Relaxed structures from a DFT study of the asymmetric 47° grain boundary (1 -1 0)/(-1 -5 2) in θ-CuAl2

They can include metastable forms and reference structures, such as a clean host or a free molecule. Learned potentials proposed many of the starting structures, and made any amorphous part.

A form of the boundary (120 Al and 60 Cu atoms), relaxed in r2SCAN:
180
Lattice="8.3572 0 0.0057 -0.1311 9.7682 -0.0094 -4.051 -4.7396 31.7399" pbc="T T T"
Cu 7.288 1.83 0.015
Cu 3.099 4.245 -0.005
Cu 5.149 5.493 0.003
Cu 7.22 6.718 0.004
Cu 3.033 9.128 0
Al 3.043 6.718 0.747
Al 3.109 1.829 0.764
Al 7.258 4.277 0.764
Al 7.186 9.154 0.762
Al 0.347 1.783 2.12
Al 5.862 1.869 2.128
Al 4.511 4.211 2.111
Al 1.652 4.324 2.105
Al 0.285 6.66 2.104
Al 5.797 6.766 2.122
Al 4.434 9.101 2.12
Al 1.582 9.217 2.102
Al 3.065 6.723 3.444
Al 3.121 1.826 3.478
Al 7.244 4.264 3.469
Al 7.151 9.137 3.458
Cu 3.146 -0.618 4.236
Cu 0.99 3.063 4.228
Cu 3.092 4.255 4.204
Cu 5.147 5.486 4.236
Cu 0.935 7.936 4.179
Cu 5.215 0.593 4.257
Cu 7.268 1.822 4.259
Cu 7.211 6.719 4.271
Al 1.026 0.604 4.819
Al 1 5.51 4.847
Al 5.169 3.029 5.007
Al 5.091 7.928 5.031
Al 2.424 2.983 6.329
Al 6.534 5.446 6.341
Al 3.701 5.513 6.33
Al 2.369 7.911 6.336
Al -0.465 7.967 6.34
Al 3.825 0.647 6.41
Al -0.344 2.978 6.397
Al 6.595 0.626 6.457
Al 1.062 0.582 7.396
Al 0.965 5.466 7.441
Al 5.153 2.969 7.652
Al 5.109 8.077 7.687
Cu -1.034 4.248 8.441
Cu 2.895 4.241 8.417
Cu 5.119 5.414 8.489
Cu 0.954 7.912 8.472
Cu -1.039 -0.638 8.626
Cu 3.156 -0.491 8.605
Cu -0.886 1.79 8.69
Al -1.158 6.675 8.764
Al 3.084 6.714 8.804
Al 3.006 2.004 9.189
Al 5.301 0.578 9.43
Al 0.988 0.334 9.919
Cu 1.068 5.826 9.942
Al 0.587 3.335 10.061
Al 5.952 3.247 10.228
Al 5.114 6.627 10.702
Al 3.126 4.552 10.817
Cu -1.074 5.287 10.986
Cu 3.252 0.368 11.062
Al -0.499 7.809 11.071
Al 2.378 7.705 11.2
Al -1.099 1.027 11.492
Al 5.249 -0.837 11.894
Al 1.732 2.182 12.143
Cu 1.084 -0.25 12.231
Al 4.525 2.136 12.233
Cu 5.213 4.605 12.178
Al 1.009 5.289 12.483
Al -1.032 3.383 12.806
Al -1.753 6.447 13.234
Al 3.732 6.469 13.222
Cu -1.007 -0.851 13.261
Cu 3.104 4.02 13.251
Al 3.178 -0.203 13.613
Al 0.973 7.612 13.885
Cu 5.278 -1.484 14.324
Al 0.401 0.95 14.347
Al 5.894 0.984 14.253
Cu 1.02 3.418 14.278
Al 5.223 4.056 14.644
Al 3.133 2.137 14.965
Cu -1.045 2.791 15.331
Al -0.417 5.266 15.271
Cu 3.201 -2.076 15.368
Al 2.434 5.211 15.398
Al -0.974 -1.396 15.739
Al 5.171 6.394 15.999
Al 1.763 -0.213 16.34
Cu 5.241 2.207 16.407
Cu 0.996 7.074 16.37
Al 4.614 -0.268 16.468
Al 1.063 2.862 16.773
Al -1.026 0.942 17.094
Al 3.796 4.048 17.391
Cu -1.081 6.482 17.414
Cu 3.177 1.58 17.46
Al -1.697 4.014 17.485
Al 3.224 -2.614 17.853
Al 1.019 5.202 18.125
Al 0.465 -1.471 18.516
Al 5.95 -1.449 18.504
Cu 1.093 0.978 18.487
Cu 5.203 5.849 18.477
Al 5.229 1.615 18.932
Al 3.188 -0.291 19.255
Al -0.328 2.862 19.505
Cu 3.113 5.248 19.507
Cu -1.016 0.393 19.56
Al 2.465 2.816 19.595
Al -1.052 5.835 19.844
Al 5.296 3.971 20.246
Al 1.819 -2.707 20.538
Al 4.696 -2.811 20.667
Cu 0.945 4.63 20.676
Cu 5.271 -0.289 20.752
Al 1.071 0.446 20.921
Al -0.917 -1.629 21.036
Al -1.756 1.752 21.51
Al 3.61 1.663 21.677
Cu 3.128 -0.827 21.796
Al 3.209 4.664 21.819
Al -1.104 4.42 22.308
Al 1.191 2.995 22.549
Al 1.113 -1.716 22.934
Al 5.355 -1.677 22.974
Cu 5.083 3.208 23.048
Cu 1.041 5.49 23.133
Cu 5.236 5.636 23.112
Cu -0.922 -0.416 23.249
Cu 3.243 -2.914 23.266
Cu 5.23 0.75 23.297
Cu 1.302 0.757 23.321
Al -0.912 -3.078 24.051
Al -0.957 2.029 24.086
Al 3.231 -0.468 24.297
Al 3.135 4.416 24.342
Al 4.541 2.02 25.341
Al -2.398 4.372 25.281
Al 0.372 4.352 25.328
Al 4.662 -2.969 25.398
Al 1.828 -2.912 25.402
Al 0.496 -0.515 25.408
Al -2.337 -0.447 25.397
Al 1.773 2.015 25.41
Al -0.894 -2.929 26.707
Al -0.972 1.97 26.731
Al 3.197 -0.511 26.891
Al 3.17 4.394 26.919
Cu -3.014 -1.721 27.467
Cu -0.951 -0.487 27.502
Cu 1.105 0.743 27.534
Cu 3.206 1.935 27.51
Cu -3.071 3.176 27.479
Cu -1.018 4.405 27.481
Cu 1.051 5.616 27.502
Cu 3.262 -2.938 27.559
Al -2.954 -4.139 28.28
Al 1.132 -1.724 28.294
Al -3.047 0.734 28.269
Al 1.076 3.172 28.26
Al 2.615 -4.219 29.636
Al -0.237 -4.102 29.618
Al -1.6 -1.768 29.616
Al 3.912 -1.662 29.634
Al 2.545 0.674 29.633
Al -0.314 0.787 29.627
Al -1.665 3.129 29.61
Al 3.85 3.215 29.618
Al -2.99 -4.156 30.976
Al 1.154 -1.719 30.991
Al -3.061 0.721 30.974
Al 1.088 3.169 30.974
Cu 1.164 -4.13 31.738
Cu -3.023 -1.72 31.734
Cu -3.091 3.168 31.723

A form of the boundary (124 Al and 62 Cu atoms), relaxed in r2SCAN:
186
Lattice="8.3572 0 0.0024 -0.1311 9.7682 0.0085 2.127 -2.9589 32.7352" pbc="T T T"
Cu 1.037 0.618 0.016
Cu 5.19 3.045 0.017
Cu 7.258 4.271 0.009
Cu 5.115 7.929 0.015
Al 5.218 0.607 0.763
Al 1.007 3.061 0.772
Al 5.146 5.488 0.759
Al 0.932 7.936 0.751
Al 2.462 0.572 2.108
Al 7.963 0.664 2.113
Al 6.611 3.009 2.144
Al 3.762 3.121 2.113
Al 2.39 5.443 2.104
Al 7.903 5.539 2.133
Al 6.552 7.875 2.11
Al 3.689 7.995 2.104
Al 5.234 0.62 3.469
Al 0.993 3.068 3.479
Al 5.166 5.494 3.481
Al 0.912 7.929 3.46
Cu 1.025 0.613 4.232
Cu 3.109 1.86 4.195
Cu 5.18 3.074 4.25
Cu 0.972 5.502 4.241
Cu 3.051 6.708 4.185
Cu 5.134 7.923 4.228
Cu 7.188 9.144 4.214
Cu 7.257 4.284 4.306
Al 3.016 9.155 4.817
Al 7.27 1.809 4.973
Al 3.085 4.304 5.023
Al 7.235 6.742 5.084
Al 4.578 1.784 6.317
Al 1.627 1.905 6.259
Al 4.469 6.691 6.333
Al 1.614 6.812 6.298
Al 5.835 4.323 6.429
Al 8.615 4.41 6.423
Al 5.818 9.132 6.408
Al 8.547 9.177 6.404
Al 3.132 -0.583 7.398
Al 7.285 1.67 7.643
Al 3.067 4.243 7.686
Al 7.214 6.791 7.771
Cu 3.023 1.738 8.215
Cu 3.011 6.724 8.331
Cu 0.884 3.07 8.377
Cu 5.215 3.05 8.501
Cu 5.239 0.573 8.702
Cu 5.115 5.521 8.735
Cu 0.969 5.497 8.754
Al 4.978 7.941 8.882
Al 1.03 7.988 8.852
Al 7.219 4.434 9.258
Al 1.053 0.988 9.506
Al 7.294 -0.618 9.649
Cu 3.168 -0.388 9.888
Al 6.647 2.032 10.324
Al 3.877 2.049 10.384
Al 3.093 5.335 10.447
Al 1.013 3.56 10.798
Cu 5.263 4.048 10.961
Cu 1.064 -0.857 11.146
Al 5.844 6.436 11.093
Al 8.653 6.416 11.097
Al 5.17 -0.23 11.464
Al 2.979 7.633 11.784
Cu 7.169 8.264 12.103
Al 8.021 0.926 12.191
Cu 3.091 3.458 12.161
Al 2.413 0.92 12.298
Al 7.259 4.087 12.475
Al 5.172 2.187 12.84
Al 1.631 5.287 13.139
Cu 0.996 2.829 13.224
Al 4.493 5.228 13.216
Cu 5.086 7.694 13.186
Al 0.908 8.337 13.608
Al 7.189 6.406 13.857
Al 3.794 -0.246 14.235
Cu 7.268 2.188 14.237
Al 6.637 -0.303 14.316
Cu 3.034 7.067 14.283
Al 3.101 2.879 14.652
Al 1.031 0.937 14.955
Cu 5.199 1.573 15.299
Al 5.818 4.049 15.267
Cu 0.948 6.462 15.303
Al 8.675 4.004 15.355
Al 5.132 7.134 15.694
Al 3.065 5.196 16.003
Al 8.012 -1.45 16.328
Al 2.481 -1.48 16.401
Cu 3.135 0.986 16.386
Cu 7.227 5.852 16.351
Al 7.297 1.642 16.734
Al 5.231 -0.296 17.043
Cu 9.414 0.376 17.435
Al 1.688 2.834 17.382
Cu 5.163 5.264 17.438
Al 4.544 2.788 17.47
Al 9.332 5.901 17.782
Al 7.261 3.958 18.085
Al 3.726 7.14 18.421
Cu 7.329 -0.23 18.455
Cu 3.095 4.649 18.5
Al 6.568 7.083 18.502
Al 3.173 0.431 18.88
Al 9.455 -1.499 19.129
Al 5.869 1.61 19.521
Cu 9.366 4.009 19.513
Cu 5.277 -0.856 19.551
Al 8.732 1.551 19.598
Al 5.191 4.651 19.897
Al 3.103 2.751 20.263
Al 7.949 5.917 20.439
Al 2.341 5.912 20.546
Cu 3.193 -1.427 20.634
Cu 7.271 3.38 20.576
Al 7.383 -0.795 20.953
Al 5.192 7.068 21.273
Al 1.71 0.421 21.641
Al 4.519 0.402 21.644
Cu 9.299 7.695 21.592
Cu 5.099 2.789 21.776
Al 9.349 3.278 21.939
Al 7.269 1.502 22.291
Al 3.715 4.806 22.413
Al 6.485 4.789 22.353
Cu 7.194 7.226 22.849
Al 3.068 7.455 23.089
Al 9.309 5.85 23.231
Al 3.143 2.404 23.479
Al 9.333 -1.15 23.885
Al 5.385 -1.103 23.855
Cu 5.247 1.316 24.002
Cu 9.393 1.34 23.984
Cu 5.124 6.265 24.035
Cu 5.147 3.787 24.236
Cu 7.351 0.114 24.406
Cu 9.478 3.768 24.361
Cu 7.339 5.1 24.522
Al 3.148 0.046 24.966
Al 7.295 2.595 25.051
Al 3.077 5.168 25.094
Al 7.231 7.42 25.34
Al 1.815 -2.34 26.333
Al 4.544 -2.294 26.329
Al 1.747 2.428 26.314
Al 4.527 2.515 26.309
Al 8.748 0.025 26.439
Al 5.894 0.147 26.404
Al 5.784 5.054 26.42
Al 8.735 4.933 26.478
Al 3.128 0.096 27.654
Al 7.277 2.534 27.714
Al 3.093 5.028 27.764
Al 7.346 -2.317 27.92
Cu 3.105 2.554 28.431
Cu 3.175 -2.306 28.523
Cu 5.228 -1.085 28.509
Cu 9.391 1.336 28.497
Cu 5.182 3.763 28.487
Cu 7.254 4.978 28.543
Cu 9.338 6.224 28.505
Cu 7.311 0.13 28.552
Al 9.45 -1.091 29.278
Al 5.196 1.343 29.257
Al 9.369 3.77 29.258
Al 5.128 6.218 29.269
Al 6.674 -1.157 30.633
Al 3.81 -1.037 30.627
Al 2.459 1.299 30.604
Al 7.972 1.395 30.633
Al 6.6 3.717 30.624
Al 3.751 3.829 30.593
Al 2.399 6.173 30.624
Al 7.9 6.266 30.629
Al 9.43 -1.098 31.987
Al 5.217 1.35 31.978
Al 9.356 3.777 31.966
Al 5.144 6.231 31.974
Cu 5.247 -1.091 32.722
Cu 3.105 2.567 32.728
Cu 5.172 3.793 32.72
Cu 9.326 6.22 32.722

A form of the boundary (124 Al and 62 Cu atoms), relaxed in r2SCAN:
186
Lattice="8.3572 0 0.0098 -0.1311 9.7682 0.0014 -1.9406 -0.6272 32.7701" pbc="T T T"
Cu 3.11 1.829 0.011
Cu 0.969 5.495 0.002
Cu 3.041 6.719 0.004
Cu 7.227 9.166 0.008
Al 7.288 1.829 0.769
Al 3.078 4.275 0.757
Al 7.222 6.718 0.75
Al 3.008 9.155 0.766
Al 4.525 1.783 2.119
Al 1.679 1.876 2.121
Al 0.33 4.215 2.111
Al 5.832 4.322 2.107
Al 4.469 6.663 2.107
Al 1.618 6.769 2.119
Al 0.252 9.104 2.122
Al 5.76 9.218 2.11
Al 7.242 6.73 3.44
Al 7.287 1.826 3.485
Al 3.068 4.27 3.455
Al 2.982 9.145 3.466
Cu 1.03 0.601 4.249
Cu 3.09 1.827 4.239
Cu 5.169 3.061 4.233
Cu 7.27 4.259 4.212
Cu 0.97 5.493 4.231
Cu 5.12 7.944 4.193
Cu 3.038 6.723 4.263
Cu 7.189 9.161 4.254
Al 5.177 5.516 4.849
Al 5.194 0.607 4.895
Al 0.995 3.034 4.997
Al 0.921 7.936 5.024
Al 6.599 2.982 6.336
Al 2.358 5.462 6.331
Al 7.887 5.527 6.326
Al -0.332 0.636 6.435
Al 2.447 0.595 6.409
Al 3.822 2.972 6.378
Al 6.545 7.932 6.36
Al 3.719 7.979 6.353
Al 5.156 5.446 7.439
Al 5.277 0.601 7.498
Al 0.954 2.972 7.639
Al 0.943 8.074 7.69
Cu 3.142 4.245 8.414
Cu 7.092 4.243 8.415
Cu 0.949 5.416 8.481
Cu 5.127 7.915 8.505
Cu 3.191 1.809 8.613
Cu 7.218 9.253 8.642
Al 3.044 6.62 8.796
Al 7.279 6.704 8.8
Al 3.068 9.195 8.932
Al 7.113 2.007 9.194
Al 1.019 0.695 9.496
Cu 5.189 0.635 9.916
Cu 5.281 5.783 9.935
Al 4.716 3.289 10.053
Al 1.762 3.277 10.216
Al 0.98 6.586 10.716
Al 7.342 4.533 10.815
Cu 3.148 5.218 11.017
Cu 7.446 0.338 11.071
Al 3.833 7.663 11.167
Al 6.641 7.688 11.184
Al 3.194 0.959 11.42
Al 1.007 8.922 11.856
Al 5.939 2.112 12.116
Al 0.392 2.089 12.216
Cu 1.067 4.566 12.2
Cu 5.195 9.459 12.202
Al 5.223 5.227 12.487
Al 3.16 3.284 12.792
Cu 7.309 3.953 13.234
Al -0.417 6.408 13.209
Cu 3.095 8.865 13.249
Al 2.467 6.383 13.264
Al 7.406 -0.254 13.602
Al 5.2 7.559 13.872
Al 1.753 0.931 14.234
Al 4.623 0.884 14.331
Cu 5.229 3.347 14.252
Cu 1.016 8.229 14.297
Al 1.075 4.01 14.657
Al 7.35 2.082 14.958
Cu 3.169 2.728 15.317
Al 3.805 5.196 15.288
Cu 7.293 7.621 15.332
Al 6.651 5.141 15.388
Al 3.118 8.284 15.723
Al 1.049 6.357 16.02
Al 5.989 -0.291 16.332
Cu 1.103 2.147 16.402
Cu 5.221 7 16.371
Al 0.335 9.437 16.441
Al 5.275 2.789 16.753
Al 3.206 0.863 17.05
Cu -0.969 1.526 17.441
Al -0.327 4.005 17.385
Al 2.519 3.95 17.485
Cu 3.155 6.418 17.456
Al -1.026 7.064 17.815
Al 5.249 5.136 18.116
Al 1.701 8.262 18.442
Cu 5.308 0.917 18.476
Cu 1.095 5.799 18.52
Al 4.571 8.215 18.539
Al 1.124 1.587 18.9
Al -0.951 -0.368 19.169
Cu 3.229 0.281 19.523
Al 3.857 2.763 19.508
Cu -0.985 5.193 19.538
Al 6.741 2.738 19.563
Al 3.164 5.862 19.981
Al 1.101 3.919 20.285
Cu 1.129 -0.313 20.571
Cu 5.257 4.58 20.572
Al 5.932 7.057 20.557
Al 0.385 7.034 20.656
Al 5.317 0.224 20.916
Al 3.13 8.187 21.352
Al -0.317 1.458 21.588
Al 2.491 1.483 21.605
Cu -1.122 8.808 21.701
Cu 3.176 3.928 21.755
Al -1.018 4.613 21.957
Al 5.344 2.56 22.056
Al 4.562 5.869 22.556
Al 1.608 5.857 22.72
Cu 1.044 3.364 22.838
Cu 1.135 8.511 22.857
Al 5.305 8.451 23.276
Al -0.789 7.139 23.578
Al 3.256 -0.049 23.84
Al -0.955 2.442 23.973
Al 3.28 2.526 23.976
Cu -0.894 -0.107 24.13
Cu 3.133 7.337 24.16
Cu 1.197 1.231 24.267
Cu 5.375 3.73 24.292
Cu -0.768 4.903 24.357
Cu 3.182 4.901 24.359
Al 5.381 1.072 25.083
Al 5.37 6.174 25.133
Al 1.168 3.7 25.334
Al 1.047 8.545 25.274
Al 6.656 8.51 26.338
Al -0.221 1.214 26.413
Al 2.605 1.167 26.42
Al -1.563 3.619 26.447
Al 3.966 3.684 26.441
Al -0.275 6.164 26.436
Al 2.502 6.174 26.395
Al 3.877 8.551 26.363
Al 5.403 1.21 27.749
Al 5.329 6.112 27.775
Al 1.147 3.63 27.924
Al 1.13 8.539 27.878
Cu -0.865 -0.015 28.518
Cu 3.287 2.423 28.509
Cu 5.354 3.653 28.541
Cu 1.155 6.085 28.539
Cu 3.234 7.319 28.533
Cu 5.294 8.545 28.524
Cu 1.204 1.202 28.58
Cu -0.946 4.887 28.561
Al 3.342 0.001 29.307
Al -0.918 2.416 29.332
Al 3.256 4.876 29.317
Al -0.963 7.32 29.287
Al 0.564 -0.072 30.663
Al 6.072 0.042 30.651
Al 4.706 2.377 30.653
Al 1.856 2.483 30.665
Al 0.492 4.824 30.665
Al 5.994 4.931 30.661
Al 4.645 7.271 30.652
Al 1.799 7.363 30.653
Al 3.316 -0.009 32.007
Al -0.897 2.428 32.022
Al 3.246 4.871 32.016
Al -0.964 7.317 32.004
Cu -0.903 -0.02 32.765
Cu 3.283 2.427 32.769
Cu 5.355 3.651 32.771
Cu 3.214 7.317 32.762

A form of the boundary (120 Al and 60 Cu atoms), relaxed in r2SCAN:
180
Lattice="8.3572 0 0.0084 -0.1311 9.7682 0.0038 4.1844 4.6147 31.7303" pbc="T T T"
Cu 5.215 0.606 0.004
Cu 7.287 1.828 0.011
Al 3.045 6.719 0.748
Al 3.11 1.83 0.767
Al 7.255 4.273 0.758
Al 7.189 9.154 0.764
Al 0.348 1.777 2.116
Al 5.863 1.871 2.126
Al 4.51 4.212 2.11
Al 1.649 4.327 2.105
Al 0.286 6.667 2.108
Al 5.798 6.764 2.12
Al 4.435 9.099 2.119
Al 1.583 9.215 2.107
Al 3.06 6.724 3.441
Al 3.115 1.823 3.484
Al 7.242 4.262 3.457
Al 7.167 9.139 3.462
Cu 0.989 3.058 4.215
Cu 3.09 4.256 4.211
Cu 5.148 5.488 4.232
Cu 0.937 7.941 4.202
Cu 3.013 9.152 4.229
Cu 7.276 1.815 4.252
Cu 7.213 6.722 4.273
Cu 5.088 10.359 4.253
Al 0.992 5.503 4.836
Al 0.902 10.372 4.889
Al 5.176 3.03 4.987
Al 5.095 7.929 5.013
Al 2.407 2.991 6.324
Al 6.546 5.447 6.336
Al 3.698 5.519 6.332
Al 7.991 2.996 6.378
Al 2.37 7.928 6.357
Al 7.924 7.955 6.38
Al 3.678 10.424 6.38
Al 6.476 10.379 6.444
Al 0.968 5.473 7.437
Al 0.923 10.49 7.494
Al 5.133 2.948 7.623
Al 5.132 8.08 7.655
Cu 2.896 4.215 8.422
Cu 7.327 4.249 8.449
Cu 5.124 5.376 8.46
Cu 3.058 9.269 8.545
Cu 7.358 1.794 8.63
Cu 7.195 9.126 8.688
Al 7.147 6.649 8.797
Al 9.352 8.06 8.831
Al 3.165 6.67 8.852
Al 3.021 1.974 9.262
Al 5.148 10.303 9.454
Cu 9.433 5.749 9.919
Cu 9.228 10.413 9.896
Al 8.912 3.239 10.037
Al 5.914 3.19 10.199
Al 3.131 4.439 10.837
Al 5.127 6.466 10.765
Cu 7.307 5.146 11.017
Cu 3.113 9.952 11.027
Al 7.848 7.639 11.157
Al 2.42 7.492 11.334
Al 7.208 10.617 11.351
Al 5.144 8.828 11.882
Al 1.734 1.997 12.103
Al 4.537 1.965 12.187
Cu 5.227 4.434 12.198
Cu 9.334 9.348 12.168
Al 9.364 5.104 12.501
Al 7.317 3.155 12.776
Cu 3.104 3.821 13.245
Al 3.775 6.25 13.28
Al 6.622 6.266 13.28
Cu 7.236 8.777 13.258
Al 3.055 9.4 13.597
Al 9.337 7.461 13.883
Al 5.762 10.587 14.236
Cu 9.378 3.22 14.253
Cu 5.158 8.116 14.308
Al 8.648 10.537 14.323
Al 5.228 3.869 14.645
Al 3.014 11.724 14.965
Cu 7.319 2.604 15.318
Al 7.954 5.067 15.274
Al 2.436 5.013 15.397
Cu 3.08 7.518 15.366
Al 7.257 8.18 15.727
Al 5.186 6.215 15.997
Al 10.007 9.383 16.327
Cu 9.363 6.878 16.358
Cu 5.124 11.792 16.406
Al 4.488 9.329 16.451
Al 9.428 2.672 16.759
Al 7.215 10.526 17.079
Al 3.794 3.858 17.402
Cu 7.284 6.28 17.416
Al 6.68 3.809 17.488
Cu 3.065 11.175 17.471
Al 3.105 6.935 17.841
Al 9.387 4.996 18.127
Al 5.821 8.129 18.445
Al 8.667 8.145 18.444
Cu 5.206 5.618 18.466
Cu 9.338 10.575 18.479
Al 5.126 11.241 18.948
Al 3.078 9.292 19.223
Cu 7.216 9.962 19.526
Al 7.905 12.43 19.537
Cu 3.108 5.048 19.556
Al 10.709 12.398 19.621
Al 7.299 5.568 19.842
Al 5.235 3.778 20.373
Al 10.023 6.903 20.39
Al 4.594 6.757 20.567
Cu 9.33 4.444 20.697
Cu 5.135 9.25 20.707
Al 9.312 9.957 20.888
Al 7.315 7.93 20.959
Al 6.529 11.205 21.525
Al 3.53 11.157 21.687
Cu 3.214 3.983 21.828
Cu 3.009 8.646 21.805
Al 7.294 4.093 22.27
Al 9.422 12.422 22.462
Al 3.09 6.335 22.893
Al 5.296 7.747 22.927
Al 9.277 7.725 22.872
Cu 5.248 5.269 23.036
Cu 5.084 12.601 23.094
Cu 9.384 5.126 23.179
Cu 7.318 9.02 23.264
Cu 5.116 10.146 23.275
Cu 9.547 10.181 23.302
Al 7.311 6.315 24.069
Al 7.31 11.447 24.101
Al 11.52 3.906 24.23
Al 11.474 8.923 24.287
Al 5.966 4.016 25.28
Al 8.765 3.972 25.344
Al 4.518 6.441 25.345
Al 4.452 11.4 25.346
Al 10.072 6.468 25.367
Al 5.897 8.949 25.388
Al 8.744 8.876 25.392
Al 10.035 11.404 25.4
Al 7.347 6.467 26.711
Al 7.267 11.366 26.737
Al 11.54 4.024 26.835
Al 11.45 8.893 26.888
Cu 7.355 4.036 27.471
Cu 9.43 5.244 27.496
Cu 11.506 6.454 27.522
Cu 5.23 7.674 27.451
Cu 7.295 8.907 27.492
Cu 9.352 10.139 27.513
Cu 11.454 11.337 27.509
Cu 5.166 12.581 27.472
Al 9.328 12.572 28.241
Al 5.275 5.256 28.262
Al 9.383 7.672 28.283
Al 5.2 10.133 28.268
Al 10.86 5.181 29.617
Al 8.008 5.297 29.605
Al 6.644 7.631 29.604
Al 12.157 7.728 29.616
Al 10.794 10.069 29.62
Al 7.932 10.183 29.614
Al 6.579 12.525 29.598
Al 12.095 12.618 29.608
Al 5.254 5.242 30.96
Al 9.398 7.676 30.976
Al 5.188 10.122 30.966
Al 9.333 12.565 30.958
Cu 5.221 7.678 31.721
Cu 7.293 8.903 31.725
Cu 9.333 10.107 31.729
Cu 11.406 11.333 31.734
Cu 5.155 12.567 31.714
Cu 7.227 13.789 31.721

A form of the boundary (120 Al and 60 Cu atoms), relaxed in r2SCAN:
180
Lattice="8.3572 0 0.0058 -0.1311 9.7682 -0.0019 4.1971 4.6351 31.7267" pbc="T T T"
Cu 5.215 0.606 0.003
Cu 7.287 1.829 0.01
Cu 3.099 4.27 -0.001
Cu 7.221 6.718 0.003
Al 3.045 6.719 0.748
Al 3.11 1.83 0.767
Al 7.255 4.273 0.758
Al 7.189 9.154 0.765
Al 0.348 1.778 2.117
Al 5.864 1.871 2.126
Al 4.51 4.212 2.111
Al 1.649 4.327 2.105
Al 0.286 6.667 2.108
Al 5.798 6.764 2.12
Al 4.435 9.099 2.118
Al 1.583 9.215 2.107
Al 3.061 6.724 3.441
Al 3.114 1.823 3.483
Al 7.243 4.262 3.456
Al 7.167 9.139 3.463
Cu 0.989 3.059 4.216
Cu 3.091 4.256 4.212
Cu 5.148 5.489 4.233
Cu 0.937 7.942 4.202
Cu 3.013 9.152 4.229
Cu 7.276 1.815 4.253
Cu 7.213 6.722 4.273
Cu 5.087 10.36 4.253
Al 0.993 5.503 4.836
Al 0.901 10.371 4.889
Al 5.176 3.03 4.988
Al 5.096 7.929 5.013
Al 2.408 2.991 6.326
Al 6.546 5.448 6.337
Al 3.699 5.519 6.334
Al 7.991 2.996 6.379
Al 2.371 7.927 6.357
Al 7.924 7.955 6.38
Al 3.68 10.423 6.381
Al 6.478 10.379 6.445
Al 0.97 5.474 7.437
Al 0.924 10.489 7.494
Al 5.134 2.948 7.624
Al 5.135 8.082 7.656
Cu 2.894 4.215 8.425
Cu 7.328 4.249 8.449
Cu 5.124 5.373 8.463
Cu 3.06 9.268 8.545
Cu 7.36 1.794 8.63
Cu 7.197 9.125 8.699
Al 7.148 6.648 8.797
Al 9.354 8.06 8.831
Al 3.167 6.671 8.853
Al 3.022 1.972 9.257
Al 5.149 10.304 9.452
Cu 9.435 5.752 9.919
Cu 9.229 10.413 9.896
Al 8.919 3.241 10.031
Al 5.918 3.19 10.2
Al 3.133 4.443 10.837
Al 5.13 6.468 10.765
Cu 7.309 5.147 11.016
Cu 3.114 9.954 11.027
Al 7.848 7.642 11.156
Al 2.419 7.494 11.335
Al 7.209 10.62 11.352
Al 5.145 8.83 11.883
Al 1.734 2 12.101
Al 4.539 1.966 12.188
Cu 5.229 4.435 12.197
Cu 9.335 9.35 12.168
Al 9.366 5.106 12.501
Al 7.318 3.157 12.776
Cu 3.106 3.822 13.245
Al 3.776 6.252 13.28
Al 6.623 6.267 13.279
Cu 7.237 8.778 13.258
Al 3.056 9.401 13.598
Al 9.338 7.462 13.883
Al 5.763 10.588 14.236
Cu 9.379 3.221 14.252
Cu 5.159 8.117 14.309
Al 8.65 10.538 14.323
Al 5.229 3.87 14.644
Al 3.015 11.726 14.966
Cu 7.32 2.604 15.317
Al 7.955 5.067 15.273
Al 2.437 5.014 15.396
Cu 3.081 7.519 15.367
Al 7.258 8.182 15.727
Al 5.187 6.215 15.997
Al 10.008 9.383 16.328
Cu 9.364 6.879 16.358
Cu 5.125 11.793 16.407
Al 4.49 9.33 16.452
Al 9.43 2.672 16.758
Al 7.216 10.528 17.08
Al 3.795 3.859 17.402
Cu 7.286 6.28 17.416
Al 6.682 3.81 17.488
Cu 3.066 11.176 17.473
Al 3.107 6.935 17.842
Al 9.389 4.996 18.127
Al 5.822 8.13 18.446
Al 8.669 8.145 18.445
Cu 5.208 5.619 18.467
Cu 9.339 10.575 18.48
Al 5.127 11.24 18.948
Al 3.079 9.291 19.224
Cu 7.217 9.962 19.528
Al 7.906 12.431 19.537
Cu 3.11 5.047 19.556
Al 10.711 12.397 19.624
Al 7.3 5.567 19.842
Al 5.236 3.777 20.373
Al 10.026 6.903 20.39
Al 4.597 6.756 20.568
Cu 9.331 4.443 20.698
Cu 5.136 9.25 20.709
Al 9.312 9.954 20.888
Al 7.315 7.929 20.959
Al 6.528 11.208 21.525
Al 3.526 11.156 21.693
Cu 3.216 3.984 21.828
Cu 3.01 8.646 21.806
Al 7.296 4.093 22.272
Al 9.423 12.425 22.468
Al 3.091 6.337 22.894
Al 5.297 7.749 22.928
Al 9.278 7.726 22.872
Cu 5.248 5.272 23.026
Cu 5.085 12.603 23.095
Cu 9.385 5.13 23.18
Cu 7.321 9.024 23.262
Cu 5.117 10.149 23.276
Cu 9.551 10.182 23.3
Al 7.31 6.316 24.069
Al 7.311 11.449 24.101
Al 11.521 3.908 24.231
Al 11.475 8.923 24.288
Al 5.967 4.018 25.28
Al 8.765 3.974 25.344
Al 4.521 6.442 25.345
Al 4.454 11.401 25.346
Al 10.074 6.47 25.367
Al 5.899 8.949 25.387
Al 8.746 8.879 25.391
Al 10.037 11.406 25.399
Al 7.349 6.468 26.711
Al 7.269 11.367 26.737
Al 11.544 4.026 26.836
Al 11.452 8.894 26.889
Cu 7.358 4.037 27.472
Cu 9.432 5.246 27.495
Cu 11.508 6.456 27.523
Cu 5.232 7.676 27.452
Cu 7.297 8.909 27.491
Cu 9.354 10.141 27.512
Cu 11.456 11.339 27.508
Cu 5.169 12.582 27.472
Al 9.331 12.574 28.241
Al 5.278 5.258 28.262
Al 9.384 7.673 28.284
Al 5.202 10.135 28.269
Al 10.862 5.182 29.618
Al 8.01 5.299 29.606
Al 6.647 7.633 29.604
Al 12.159 7.73 29.617
Al 10.796 10.07 29.62
Al 7.935 10.185 29.614
Al 6.581 12.526 29.599
Al 12.097 12.62 29.608
Al 5.256 5.244 30.96
Al 9.401 7.678 30.977
Al 5.19 10.124 30.967
Al 9.335 12.567 30.958
Cu 5.224 7.679 31.721
Cu 9.346 10.128 31.726
Cu 5.158 12.569 31.714
Cu 7.23 13.791 31.721
